When the reaction SiI* + H* → HI* + Si* on Si-terminated NiSi2(111) precovered with 15.6 Si per nm² (slab cell with a surface area of 1.15 nm²) is calculated with harmonic transition-state theory on rev-vdW-DF2 (remark: this method missed its lab check on clean surfaces' barriers; the surface itself rearranges; no saddle, and the path may rise further), the base-10 logarithm of the per-site forward rate constant in s⁻¹ at 200 °C and unit coverages is -4.2, the base-10 logarithm of the per-site forward rate constant in s⁻¹ at 300 °C and unit coverages is -1.2 and the base-10 logarithm of the per-site forward rate constant in s⁻¹ at 400 °C and unit coverages is 0.9.
When a Mo atom (bonded to 6 C) of intact adsorbed Mo(CO)6 on clean MgO(100) (adsorption density 0.71 nm⁻²) is calculated with PBEsol ΔSCF on r²SCAN+rVV10 geometries (remark: not checked against measurements; a bond of the surface opens; less sure for a transition metal in a compound), the Mo 3d5/2 BE shift from Mo bonded to 6 C in gaseous hexacarbonylmolybdenum is -2.16 eV.
When Ti$_{i}$ in wurtzite BeO is calculated with HSE06 (remark: a lower state may be missing; a further charge may be stable; this method missed its lab check), the highest stable defect charge state is 4 e and the lowest charge state that is stable is -4 e.
When the removal of one surface atom as GeH4(g) on Ge(111) bearing one H per top Ge atom, following adsorption of 9.6 H per nm² (1.25 nm² slab cell) is calculated with r²SCAN+rVV10 (remark: not checked against measurements; a rebuilt layer, which a real surface needn't reach; an upper bound), the energy cost of removal at the easiest site found, with any ligands abstracted from the surface is 1.36 eV.
When Ru(CO)$_{5}$* on O-precovered Ru(0001), 5.0 O nm⁻² (slab cell with a surface area of 1.59 nm²) is calculated with RPBE//rev-vdW-DF2 (remark: the same calculation in rev-vdW-DF2 missed its lab check on clean surfaces; a ligand is bound by another atom than usual; an adsorbed state may be short-lived; it may split as it lands), the coverage-induced change in adsorption energy from the clean surface (positive if weaker) is 1.04 eV.
When N:HfO$_{2}$ (antipolar Pbca, N on 3.12% of anion sites, compensating V_O on 1.56% of O sites) (sharing the in-plane lattice of the polar phase's (111) film at -2% biaxial strain, in the orientation where its own energy is lowest, Hf$_{32}$O$_{61}$N$_{2}$ computational cell) is calculated with r²SCAN+rVV10 (remark: not checked against measurements), the energy difference from the polar Pca2_1 film, E − E$_{film}$(Pca2_1) is -16.7 meV per formula unit.
We ran ωB97M-V with measured sublimation enthalpies and rev-vdW-DF2's formation energy of the solid on the reaction Cu(hfac)2(g) + 7/3 Al(CH3)3(g) → CuAl2(s) + 1/3 Al(hfac)(CH3)2(g) + CF2CCHCCF(g) + 19/3 CH3F(g) + 10/3 CO(g) + 2/3 HF(g) (hfac: hexafluoroacetylacetonate) (remark: this method missed its lab check) and found that its reaction enthalpy ΔH at T = 298 K is 5.99 eV.
When Fe$_{Ga}$-In$_{Ga}$ in wurtzite GaN (charge 0, spin 5/2, about Cs symmetry, nucleus: Ga with 4 N at 1.94 to 1.95 Å, 3.24 Å from the atom with the most spin, mean of 2 alike) is calculated with DD-PBE0 on HSE06 geometries (remark: the isotropic part lacks core polarization), the gallium-69 contact hyperfine constant is 6.91 MHz and the Ga-69 dipolar hyperfine constant A$_{dip}$ (A∥ = A$_{iso}$ + 2A_dip) is 0.96 MHz.
We ran rev-vdW-DF2//r²SCAN+rVV10 on Cl-covered Pd(111) at a coverage of 3.8 Cl atoms/nm², starting from the clean surface (0.79 nm² slab cell) (remark: its electronic state is in doubt; r2SCAN+rVV10 missed its lab check on level shifts; r2SCAN+rVV10's magnetism here may be an artefact) and found that its work function is 5.66 eV and its work function change relative to the unmodified surface is 0.16 eV.
We ran r2SCAN on Ir on Ru's site in RuAl [Pm-3m] (rich limits set by the pure elements or spontaneous vacancies, ignoring other compounds) (remark: not checked against measurements) and found that its solution energy of Ir under Ru-rich conditions, relative to bulk Ir is -0.94 eV and its solution energy of Ir under Al-rich conditions, relative to bulk Ir is -2.37 eV.
When the second transition state in the aqueous cleavage of the Si-O bond of Si(OSiH3)(OH)2-OSiH3 (a cluster model of SiO2) by H3PO4 (6 further explicit waters, etchant at 1 mol/L, associative path; at this point: H transfer) is calculated with ωB97M-V/SMD//B3LYP-D4, the Wiberg bond order (WBO) of the silicon–oxygen bond to the leaving group is 0.43, the q$_{IAO}$(central Si) is 1.86 e and the q$_{IAO}$(leaving O) is -0.89 e.
We ran r2SCAN on an extra Ru atom in amorphous Ge2As3Se5 (charge 0, mean over cells' lowest sites) (remark: a learned potential made the glass; the guest binds to a flaw of the glass in some cells) and found that its QTAIM charge of Ru is 0.22 e and its net magnetic moment (spin) is 0.0 μB.